DFT results

r2SCAN predicts that an In atom (with a share of the trapped electrons; neighbours O at 2.14, 2.18, 2.30 and 2.32 Å; nearest metal Ga at 2.61 Å; 1.52 Å from the defect) at an O vacancy holding one H (charge -1; as H on metal; the missing O was bonded to 1 In, 1 Ga and 1 Zn; nearest metals In at 1.5 Å, Ga at 1.6 Å, Ga at 2.6 Å, Ga at 3.5 Å and Ga at 3.6 Å) in amorphous InGaZnO4 (remark: a learned potential made the glass; the structure isn't a minimum in HSE06; metals trap two of the electrons, and in HSE06 such forms are almost never as stable as charge +1) has an increase in s-electron count within the atomic sphere relative to the same atom without the defect of 0.12.
PBEsol predicts that W(110) with Ta in a quarter of its top layer (remark: the added element's arrangement is assumed) has a work function of 4.85 eV.
LAK on r²SCAN geometries predicts that an O atom (bonded to 2 Ga and 1 Zn; 2.78 Å from the defect) at an O vacancy holding one H (charge +1; as H on metal; the missing O was bonded to 1 In and 2 Ga; nearest metals Ga at 1.8 Å, In at 2.1 Å, Ga at 2.8 Å, Ga at 3.2 Å and Ga at 3.2 Å) in In-Ga-Zn oxide (amorphous, 1:3:2 metal atomic ratio) (remark: such values missed their lab check; a learned potential made the glass) has a C_Q(¹⁷O) of 4.98 MHz.
transition-state theory on rev-vdW-DF2//r²SCAN+rVV10 gives acetic acid adsorbed on methyl-functionalized amorphous SiO2 (model of SiOCH) with 2.8 Si-CH3/nm² and 1.4 OH/nm² (at a gas pressure of 10 Pa, in a 1.45 nm² simulation cell) (remark: not checked against measurements; a lower, reacted state exists; one patch of a glass that a learned potential made; the slab may have a lower form) a log10 θ_mol,eq (fractional, non-reactive) at 250 °C of -6.0.
a collision-limit estimate on ωB97M-V//PBE0-D3(BJ) gives the gas-phase reaction TaCl3(OH)2 → TaCl3(OH) + OH (remark: not checked against measurements) an upper limit of log10 k∞ (k∞ in s⁻¹) at 200 °C of -28.7, an upper limit of log10 k∞ (k∞ in s⁻¹) at 300 °C of -20.5 and an upper limit of log10 k∞ (k∞ in s⁻¹) at 400 °C of -14.7.
r2SCAN predicts that the 10 non-hydroxyl O atoms (those within 4 Å of the defect) at interstitial H (charge -1; as a hydroxyl; nearest metals Zn at 2.4 Å, Zn at 2.7 Å, In at 2.7 Å, In at 2.7 Å and In at 2.8 Å) in In-Ga-Zn oxide (amorphous, 1:3:6 metal atomic ratio) (remark: not checked against measurements; a learned potential made the glass; metals trap two of the electrons, and in HSE06 such forms are almost never as stable as charge +1; includes a lasting rearrangement of the glass; without the cell's charged background, about 0.2 eV higher per unit of positive charge) has a mean initial-state O 1s core-level shift (CLS) in binding energy vs. the same atoms without the defect of -0.17 eV.
optB88-vdW//rev-vdW-DF2 gives the surface reaction SiHCl3* → SiHCl2* + Cl* on the Si-terminated IrSi(011) surface (axes b < a < c) (remark: the same calculation in rev-vdW-DF2 missed its lab check; the path may rise further; only an estimate, as no saddle converged) a forward barrier Ea,fwd, referenced to the adsorbed reactant of 0.15 eV and a transition-state energy referenced to the vapor-phase reactant of -0.39 eV.
ωB97M-V//ωB97X-D3(BJ) predicts that gaseous OsBr3 (name: osmium tribromide) (remark: not checked against measurements) has a vertical ionization potential of 9.05 eV, an adiabatic ionization energy of 8.61 eV, an E(neutral) − E(anion) with both at the neutral equilibrium geometry of 2.81 eV, an AEA of 3.24 eV and an anion VDE of 3.82 eV.
LAK on r²SCAN geometries gives a Ga atom (neighbours O at 1.82, 1.84, 1.84 and 1.86 Å; nearest metal Zn at 3.19 Å; 4.67 Å from the defect) at an O vacancy (charge +1; the missing O was bonded to 2 Ga and 1 Zn; nearest metals Ga at 1.9 Å, Zn at 2.0 Å, Ga at 2.2 Å, Ga at 3.2 Å and Ga at 3.5 Å) in amorphous Ga-Zn oxide (Ga:Zn = 2:1) (remark: a learned potential made the glass; this form is never the stable one in HSE06) a s-orbital spin population in the atom's PAW sphere of 0.002 electrons, an atomic p spin population (PAW sphere) of 0.002 electrons and a d contribution to the atomic spin moment inside the PAW sphere of 0.001 electrons.
PBEsol predicts that a (100)-oriented anatase TiO2/SiO2 superlattice (1 and 1 cation planes in turn, stress-free, space group P21/m, the ideal anatase cell's axes) (remark: the same calculation in r2SCAN+rVV10 missed its lab check) has a wavenumber of the soft transverse optical phonon polarised along a of 415 cm-1, a wavenumber of the soft transverse optical phonon polarised along b of 407 cm-1, a soft-mode frequency along the c axis of 494 cm-1, a fraction of the a-axis ionic permittivity due to the soft mode of 0.48, a relative weight of the soft mode in the phonon part of the permittivity (E ∥ b) of 0.22 and a soft-mode dielectric strength normalised to the sum over all polar phonons (E ∥ c) of 0.75.
r²SCAN+rVV10 gives the reaction PH3(g) → PH2* + H* (dissociative adsorption; PH2 goes to the Al atom and H to the As atom) at two bonded surface atoms (bare Al and bare As) on clean AlAs(110) (1.36 nm² cell) a ZPE contribution to the surface reaction barrier Ea, referenced to the adsorbed reactant of -0.12 eV, a zero-point vibrational energy (ZPVE) correction to the TS energy, relative to the separated reactants of -0.04 eV, a ΔE_ZPE of adsorption, prior to reaction of 0.08 eV and a change in the product's energy relative to the separated reactants on including ZPE of 0.03 eV.
ωB97M-V//r²SCAN+rVV10 gives adsorbed MoO2Cl2 on a hydroxylated wurtzite ZnO(10-10) slab with 3.0 terminal OH, 3.0 bridging OH and 3.0 H2O per square nanometre (coverage 0.75 per nm², reacted: split into MoO3HCl (with OH from the surface, unbound) and Cl (on Zn), 1 Mo-Cl bond opened) (remark: not checked against measurements; other products may be lower) a reactive adsorption energy from the gas (negative if exothermic) of -1.51 eV.
rev-vdW-DF2//r²SCAN+rVV10 predicts that Si2H6 on the Ge(100)-(2×1):Cl surface, one Cl on every dimer atom (coverage 0.78 per nm², reacted: split into SiH3Cl (with Cl from the surface, unbound) and SiH3 (on Ge), 1 Si-Si bond opened) (remark: not checked against measurements; other products may be lower) has a reactive adsorption energy from the gas (negative if exothermic) of -0.93 eV.
rev-vdW-DF2 gives Hf(N(CH3)2)4/HfN(100) (Hf/N-terminated) (remark: the program warned about an electronic state) a nearest surface N distance from adsorbate Hf of 2.38 angstrom, a shortest adsorbate-surface Hf-Hf bond length of 3.10 angstrom, a nearest surface Hf distance from adsorbate N of 2.33 angstrom, a d_max(Hf-N) within the adsorbate of 2.26 angstrom and a d_max(C-N) within the adsorbate of 1.48 angstrom.
rev-vdW-DF2 predicts that the loss of one H atom from adsorbed C2H5 to the Cu(111) surface, leaving CH3CH* and H* (remark: this method missed its lab check) has a forward barrier Ea,fwd, referenced to the adsorbed reactant of 1.13 eV.
rev-vdW-DF2 gives the band of the Si-Cl stretch of Cl bonded to Si (mixed with the motion of the slab's own bonds; the higher in wavenumber of 2 such; one mode per cell) on Cl/Si(100)-(2×1) at 1 ML coverage (one Cl on each dimerized Si) (A_cell = 1.2 nm²) a mean length of the bonds involved in the stretch of 2.074 angstrom.
HSE06 gives Sb incorporated on the Al sublattice in corundum (Al2O3) (charge -3, spin 1/2, about C1 symmetry, nucleus: Al with 6 O at 1.82 to 1.99 Å, 4.65 Å from the atom with the most spin) (remark: this charge is never the stable one) a ²⁷Al quadrupolar coupling constant of -4.13 MHz, an asymmetry parameter η of 0.49, a Voronoi atomic spin population ρ of 0.008 electrons, a s-orbital spin population in the atom's PAW sphere of 0.003 electrons, a PAW-sphere p spin population of the atom of 0.003 electrons and an integrated d spin density inside the atomic PAW sphere of 0.001 electrons.
transition-state theory on rev-vdW-DF2//r²SCAN+rVV10 gives the reaction O-H* + Ru(EtCp)2 → O-Ru(EtCp)* + EtCpH (Ru(EtCp)2 = bis(ethylcyclopentadienyl)ruthenium) on model of the native oxide film on cobalt, wurtzite CoO(0001) with bridging OH at a surface density of 5.7 nm⁻² (at a gas pressure of 10 Pa, in a 1.40 nm² simulation cell) (remark: this method missed its lab check on sticking probabilities; this method nearly closes the oxide's gap) a log10 of the net turnover frequency in s⁻¹ at 150 °C, neglecting competing reactions of -12.3, a log10 of the net turnover frequency in s⁻¹ at 250 °C, neglecting competing reactions of -10.2, a log10 of the net turnover frequency in s⁻¹ at 350 °C, neglecting competing reactions of -8.7 and a log10 of the net turnover frequency in s⁻¹ at 450 °C, neglecting competing reactions of -7.6.
HSE06 on r²SCAN geometries predicts that interstitial Ge in a-SiCN:H with 39 at.% H (charge state +2, EF at midgap, averaged over the lowest-energy site of each cell) (remark: not checked against measurements; the glass is a bond-switching model) has a solution energy (atomic Ge reference) of -0.16 eV.
r²SCAN+rVV10 predicts that magnesium-substituted zincblende GaN with a cation-site dopant fraction of 12.5% balanced by vacancies at 4.17% of the nitrogen positions (zero pressure, one Ga42Mg6N46 SQS) has a volume per cation site of 23.29 Å3.
r2SCAN gives an O vacancy next to a N antisite on the O site in Si2N2O (Cmc2_1, no. 36) (charge state +1) (remark: such values missed their lab check) an initial-state chemical shift of the nitrogen 1s binding energy for one atom 1.7 Å from the centre of the defect, referenced to the perfect lattice of -1.78 eV, a ΔEB(N 1s) relative to the perfect crystal (initial state, mean of 2 atoms 2.2 Å from the defect centre) of 1.12 eV, a ΔEB(N 1s) relative to the perfect crystal (initial state, mean of 2 atoms 2.7 Å from the defect centre) of 0.26 eV, a ΔEB(N 1s) relative to the perfect crystal (initial state, mean of 2 atoms 3.4 Å from the defect centre) of 1.56 eV, a ΔEB(N 1s) relative to the perfect crystal (initial state, mean of 2 atoms 3.7 Å from the defect centre) of 0.09 eV and an initial-state chemical shift of the oxygen 1s binding energy for one atom 3.7 Å from the centre of the defect, referenced to the perfect lattice of 0.78 eV.
HSE06//r²SCAN+rVV10 gives the reaction 1/2 Cl2(g) → Cl(surface) on Cl-adsorbed GaAs(110) (θ = 3.0 Cl/nm², initially adsorbate-free surface) (A = 1.35 nm² per surface cell) (remark: r2SCAN+rVV10 missed its lab check on metals; a rebuilt layer, which a real surface needn't reach) a ΔEr averaged over coverage from 0 to this value of -1.60 eV and a coverage-averaged reaction energy, 1.5 nm⁻² → this coverage of -1.73 eV.
r2SCAN gives the Pt interstitial in wurtzite GaN (energetically preferred configuration in each charge state) (remark: not checked against measurements) a P_min (q = 0), lowest principal value of the elastic dipole tensor Pij (P > 0 for expansion) of 24.7 eV, a middle principal value of the elastic dipole tensor Pij at q = 0 (positive = expands the crystal) of 25.0 eV and a largest principal value of the elastic dipole tensor in charge state 0 (positive for lattice expansion) of 35.3 eV.
RPBE ΔSCF on r²SCAN+rVV10 geometries gives a surface Si atom (bonded to 3 Co and 3 Si, and to C of the adsorbate; 0.6 Å above the adsorbate-free surface's top heavy atom) beside intact adsorbed acetone on pristine CoSi2(111) terminated by a complete Si–Co–Si triple layer (0.91 nm⁻² coverage) (remark: its lab check passed, but had no case like this; a bond of the surface opens) an EB(Si 2p3/2) (EF = 0, calibrated to one experimental line) of 99.40 eV and an EB(Si 2p3/2) − EB(substrate Si 2p3/2) of -0.09 eV.